Simulation summary

Crystal & Method & Si-Cl distance to the leaving ligand in the reactant [Å] & Total Wiberg-Mayer bond order to the leaving ligand & Relaxed force constant of the bond that breaks [N/m] & Bader charge on the leaving ligand in the reactant [e] & Electronic dissociation energy to unrelaxed fragments [kJ/mol] \\
\hline
gas-phase reaction Si(CF3)Cl3 → Si(CF3)Cl2 + Cl & PBE0-D3(BJ) & 2.018 & 0.93 & 315 & -0.73 & 457 \\